DFT results

SiF4 on pristine cubic (bixbyite) Y2O3(111), molecularly adsorbed at 0.52 per nm²; r2SCAN+rVV10 (remark: at best metastable, as a reacted form is lower in r2SCAN+rVV10); slab deformation energy: 1.05 eV; deformation energy of the adsorbate: 3.79 eV; adsorbate-surface interaction energy relative to the deformed fragments: -7.30 eV; dispersion component of the adsorption energy from the nonlocal correlation functional: -0.29 eV; ΔE_ZPE on adsorption: 0.02 eV; highest harmonic ν̃ of the adsorbate: 966 cm^-1
SiMe3(NMe2) adsorbed on hydroxylated MgO(111), with 13.1 bridging OH per nm², molecularly adsorbed at 1.09 per nm²; r2SCAN+rVV10; slab deformation energy: 0.03 eV; deformation energy of the adsorbate: 0.01 eV; adsorbate-surface interaction energy relative to the deformed fragments: -0.66 eV; dispersion component of the adsorption energy from the nonlocal correlation functional: -0.40 eV
Al(C2H5)3 on the clean Cu(100) surface, molecularly adsorbed at 0.99 per nm²; r2SCAN+rVV10; slab deformation energy: 0.16 eV; deformation energy of the adsorbate: 1.42 eV; adsorbate-surface interaction energy relative to the deformed fragments: -3.34 eV; dispersion component of the adsorption energy from the nonlocal correlation functional: -0.74 eV
RuCp2 adsorbed on Si(100)-(2×1), with one Br on each dimer atom, molecularly adsorbed at 0.85 per nm²; r2SCAN+rVV10; slab deformation energy: 0.00 eV; deformation energy of the adsorbate: 0.01 eV; adsorbate-surface interaction energy relative to the deformed fragments: -0.63 eV; dispersion component of the adsorption energy from the nonlocal correlation functional: -0.41 eV
Pt(MeCp)Me3 adsorbed on hydroxylated β-Ga2O3(010), with 5.8 terminal OH and 5.8 bridging OH per nm², molecularly adsorbed at 0.73 per nm²; r2SCAN+rVV10; slab deformation energy: 0.06 eV; deformation energy of the adsorbate: 0.03 eV; adsorbate-surface interaction energy relative to the deformed fragments: -1.04 eV; dispersion component of the adsorption energy from the nonlocal correlation functional: -0.59 eV
SiHMe3 adsorbed on bare GaN(10-10), molecularly adsorbed at 1.01 per nm²; r2SCAN+rVV10 (remark: at best metastable, as a reacted form is lower in r2SCAN+rVV10); slab deformation energy: 0.06 eV; deformation energy of the adsorbate: 0.09 eV; adsorbate-surface interaction energy relative to the deformed fragments: -1.08 eV; dispersion component of the adsorption energy from the nonlocal correlation functional: -0.34 eV
CoCp2 adsorbed on Ge(100)-(2×1), with one OH and one H on each dimer, and every OH on the same side of the row, molecularly adsorbed at 0.78 per nm²; r2SCAN+rVV10 (remark: the gap nearly closes, so it's sensitive to the cell and method); slab deformation energy: 0.05 eV; deformation energy of the adsorbate: 0.02 eV; adsorbate-surface interaction energy relative to the deformed fragments: -0.73 eV; dispersion component of the adsorption energy from the nonlocal correlation functional: -0.40 eV
iPrOH adsorbed on fluorinated monoclinic HfO2(001), with 7.6 bridging F per nm², molecularly adsorbed at 0.95 per nm²; r2SCAN+rVV10 (remark: one of several forms of this termination; the surface is metastable, as it has a lower form); slab deformation energy: 0.33 eV; deformation energy of the adsorbate: 0.09 eV; adsorbate-surface interaction energy relative to the deformed fragments: -2.08 eV; dispersion component of the adsorption energy from the nonlocal correlation functional: -0.33 eV